Computed values

DFT (r2SCAN) gives Cu1 Mo2 O7 (P2/c, monoclinic) a crystal density of 4.01 g/cc, a ΔE vs. competing phases of 54 meV per atom and a cohesive energy of 5.27 eV/atom. DFT (r2SCAN) gives Co3 Fe2 Mn1 (P-3m1, trigonal) a B_0 of 206 GPa. r2SCAN+D4 gives niobium trisulfide-HP(10-1) (P21/m, monoclinic) an E_vac − E_F of 5.1 eV. DFT (r2SCAN) gives a dilute Ni impurity in Ta4AlC3 MAX phase a ΔH_sol(Ni) of 0.14 eV, a ΔH_sol(Ni) at saturation of 1.50 eV and a lattice volume change per dissolved nickel atom of -3.1 Å^3. DFT (r2SCAN) gives Au2 Hf1(001) (I4/mmm, tetragonal) a specific surface energy of 1.7 J m-2. RPBE gives the (01-18) surface of Hf3TiN4 (R-3m) (slab: large) an E_ad of F using RPBE of -2.466 eV. DFT (r2SCAN) predicts that ScZr2In (P4/mmm) has a B_0 of 85 GPa. DFT (r2SCAN) gives Mg2 O3 Zn1 (Immm, orthorhombic) an atomic volume of 9 A^3/atom. DFT (r2SCAN) gives a neutral vacant Ti site in G-phase Ti6Ni7Al16 (under titanium-rich conditions) a formation energy E_f of 2.7 eV. the study of a defect (r2SCAN, against HSE06's band edges) gives a Zn-on-In substitution in ordered In0.25Al0.75P (P-43m, cubic) a ΔH_f of the defect at E_F = E_VBM + E_g/2 in its most favorable growth limit of 0.17 eV. DFT (r2SCAN) gives bcc cobalt a modulus of elasticity in shear of 104 GPa and an E of 269 GPa. Experimentally, Co (P63/mmc) has a shear modulus of 77 GPa (polycrystal, 298 K) and a Young's modulus of 207 GPa (298 K). DFT (r2SCAN) predicts that Ga4 Hg1 Rh5 (P4/mmm, tetragonal) has a root mean square Fermi velocity of 7.13 10⁵ m/s, an ω_p,a of 4.81 eV, an ω_p (E ∥ b) of 4.81 eV and a plasma frequency along the c axis of 4.19 eV. an optimally tuned hybrid (PBE-based) gives monoclinic LiYO2 a tuned short-range exact-exchange mixing parameter of 28.4 % and a ⟨r²⟩ − ⟨r⟩² of the Wannier function used for tuning of 1.14 Å². derived from HSE06, and from the study of self-trapping (r2SCAN+rVV10, with the carrier's self-interaction removed), with any spin-orbit correction predicts that In2 Na2 S6 Si1 (Cc, monoclinic) has a computed E_g (incl. any SOC shift) − STH level depth of 1.96 eV. r2SCAN+rVV10 predicts that O6 Sc3 Ti1 (R-3, rhombohedral) (remark: the magnetic order is undecided) has a site magnetic moment (max.) of 0.66 Bohr magnetons, a magnetic polarization J of 0.10 T and an energy advantage of parallel spin alignment over the best alternative arrangement of 0.0 meV per magnetic atom. DFT (r2SCAN) predicts that Cd1 Hf2 Rh3(0001) (P-3m1, trigonal) (slab: large) has a r2SCAN-calculated adsorption energy E_ads for H2O of -0.73 eV, a r2SCAN-calculated adsorption energy E_ads for NH3 of -0.98 eV and an adsorption energy of H2O relative to that of NH3 at the r²SCAN level of 0.246 eV.